At the r²SCAN level, the Mn_Cu-N_i pair in CuAl$_2$ (I4/mcm) (θ structure, 96-site cell, d = 5.69 Å, no host atom neighbouring both, N with 4 Al neighbours) shows a shortest N-Al distance of 1.88 Å.